DFT results

monoclinic Ba₅Sr₇Sc₂In₂Ir₄O₂₄ (#3); the study of doping limits (r2SCAN, against HSE06's band edges); p-type doping limit relative to the valence band maximum: -1.24 eV; CBM energy minus n-type Fermi-level pinning energy: 2.07 eV
monoclinic RbGaGe₄Se₁₀ (#7); the study of doping limits (r2SCAN+rVV10, against HSE06's band edges); p-type doping limit relative to the valence band maximum: 0.58 eV
AuIn5Se8 (P-42m); the study of doping limits (r2SCAN+rVV10, against HSE06's band edges); p-type doping limit relative to the valence band maximum: 0.60 eV
B2AsP (Pmc21); the study of doping limits (r2SCAN, against HSE06's band edges); p-type doping limit relative to the valence band maximum: -1.28 eV; CBM energy minus n-type Fermi-level pinning energy: -0.38 eV
orthorhombic KGaO₂ (#61); the study of doping limits (r2SCAN, against HSE06's band edges); p-type doping limit relative to the valence band maximum: 0.70 eV; CBM energy minus n-type Fermi-level pinning energy: -0.22 eV
Li2MgGeSe4 (Pmn21); the study of doping limits (r2SCAN+rVV10, against HSE06's band edges); p-type doping limit relative to the valence band maximum: 0.79 eV; CBM energy minus n-type Fermi-level pinning energy: 1.21 eV; lower of the n-type and p-type doping limits: 0.79 eV
trigonal Sb₃TeBr₇ (#156); the study of doping limits (r2SCAN+rVV10, against HSE06's band edges); p-type doping limit relative to the valence band maximum: 0.82 eV
Li2C2 (Cmce); the study of doping limits (r2SCAN, against HSE06's band edges); p-type doping limit relative to the valence band maximum: 3.46 eV; CBM energy minus n-type Fermi-level pinning energy: -0.82 eV
rhombohedral Cu₂MgTe₂ (#166); the study of doping limits (r2SCAN, against HSE06's band edges); p-type doping limit relative to the valence band maximum: -0.34 eV; CBM energy minus n-type Fermi-level pinning energy: 1.41 eV
monoclinic LaNb₃O₉ (#12); the study of doping limits (r2SCAN, against HSE06's band edges); p-type doping limit relative to the valence band maximum: 2.45 eV
monoclinic Sn₃GeO₈ (#3); the study of doping limits (r2SCAN, against HSE06's band edges); p-type doping limit relative to the valence band maximum: 1.35 eV; CBM energy minus n-type Fermi-level pinning energy: -2.08 eV
Cu2SiO3 (Pnma); the study of doping limits (r2SCAN, against HSE06's band edges); p-type doping limit relative to the valence band maximum: -0.98 eV; CBM energy minus n-type Fermi-level pinning energy: 1.68 eV
rhombohedral In₇GaO₁₂ (#148); the study of doping limits (r2SCAN, against HSE06's band edges); p-type doping limit relative to the valence band maximum: 1.13 eV; CBM energy minus n-type Fermi-level pinning energy: -2.00 eV
rhombohedral InIrS₃ (#160); the study of doping limits (r2SCAN+rVV10, against HSE06's band edges); p-type doping limit relative to the valence band maximum: -0.57 eV; CBM energy minus n-type Fermi-level pinning energy: 0.52 eV
monoclinic HfTiO₄ (#5); the study of doping limits (r2SCAN, against HSE06's band edges); p-type doping limit relative to the valence band maximum: 1.99 eV; CBM energy minus n-type Fermi-level pinning energy: -0.62 eV
orthorhombic Bi₂WO₆ (#29); the study of doping limits (r2SCAN, against HSE06's band edges); p-type doping limit relative to the valence band maximum: 1.34 eV